formula  space group  case  theory  result  experiment
Mg6Cd2InSe9  P1  -  HSEsol  computed band gap with SOC 1.16 eV; energy above the convex hull of competing phases 69 meV per atom  -
Ca5Ag12CdTe12  P-31m  -  HSEsol  computed band gap with SOC 0.70 eV; crystallographic density Dx 6.60 g/cm^3; energy above the convex hull of competing phases 17 meV per atom  -
Pb2La15Ga2Al13O48  R3  -  r2SCANh  computed band gap with SOC 4.57 eV; crystallographic density Dx 6.96 g/cm^3; energy above the convex hull of competing phases 37 meV per atom  -
MgUZr22O24N16  Pm  -  r2SCANh  computed band gap with SOC 2.54 eV; crystallographic density Dx 5.23 g/cm^3; energy above the convex hull of competing phases 32 meV per atom  -
K15BaO(CN2)7(OH)  Cm  -  HSE06  computed band gap with SOC 4.59 eV  -
La16In14SnRuO48  P-1  -  r2SCANh  computed band gap with SOC 1.90 eV; energy above the convex hull of competing phases 16 meV per atom  -
Mg11Cd6Zn12GeSe30  P1  -  HSEsol  computed band gap with SOC 1.32 eV; crystallographic density Dx 4.63 g/cm^3; energy above the convex hull of competing phases 40 meV per atom  -
Na3Sr2CaIn3O9  C2  -  HSE06  computed band gap with SOC 3.98 eV  -
Ga24IrB7N32  P1  -  HSE06  computed band gap with SOC 1.71 eV; crystallographic density Dx 5.92 g/cm^3; energy above the convex hull of competing phases 252 meV per atom  -
Mg7Cd8Zn16SnTe32  P-42m  -  HSEsol  computed band gap with SOC 1.03 eV; crystallographic density Dx 5.30 g/cm^3; energy above the convex hull of competing phases 34 meV per atom  -
In12Ga11Sn2P23  Pmm2  -  r2SCANh  computed band gap with SOC 0.64 eV; crystallographic density Dx 4.58 g/cm^3; energy above the convex hull of competing phases 69 meV per atom  -
Cs4Ga4TeSe7  P1  -  HSE06  computed band gap with SOC 3.11 eV  -
In12Ga11Si2P23  P3m1  -  r2SCANh  computed band gap with SOC 0.68 eV  -
Ti4Sn14IrSbO40  P-1  -  r2SCANh  computed band gap with SOC 1.73 eV; crystallographic density Dx 6.72 g/cm^3; energy above the convex hull of competing phases 20 meV per atom  -
V16Mo16O87Se  Cm  -  HSE06  computed band gap with SOC 1.30 eV  -
Ca8PdGe11O32  C2/m  -  HSE06  computed band gap with SOC 4.39 eV; crystallographic density Dx 4.74 g/cm^3; energy above the convex hull of competing phases 14 meV per atom  -
Ti16Ge7OsO48  P222  -  HSE06  computed band gap with SOC 2.36 eV; crystallographic density Dx 2.61 g/cm^3; energy above the convex hull of competing phases 87 meV per atom  -
Rb4La4Ta6ReSbO28  Cm  -  r2SCANh  computed band gap with SOC 1.64 eV; crystallographic density Dx 6.80 g/cm^3; energy above the convex hull of competing phases 44 meV per atom  -
La12Nb3IO28  Pm  -  r2SCAN  computed band gap with SOC 2.61 eV  -
LaIn3(BO3)4  R-3  -  HSE06  computed band gap with SOC 4.91 eV; crystallographic density Dx 5.29 g/cm^3; energy above the convex hull of competing phases 12 meV per atom  -
Cu6SnSi2S9  Cc  -  HSE06  computed band gap with SOC 1.50 eV  -
wurtzite beryllium telluride  -  gap: HSE06, wavelength: 498, thickness: 500  HSE06 (with r2SCAN's spin-orbit coupling added)  computed band gap with SOC 2.60 eV; computed offset of the smallest direct gap above the band gap in the presence of spin-orbit interaction 0.66 eV  BeTe (F-43m): band gap 2.8 eV (indirect)
K4Bi3SbO12  R-3  -  HSE06  computed band gap with SOC 2.84 eV  -
UZr23CO23N16  Pm  -  r2SCANh  computed band gap with SOC 2.42 eV; crystallographic density Dx 5.32 g/cm^3; energy above the convex hull of competing phases 47 meV per atom  -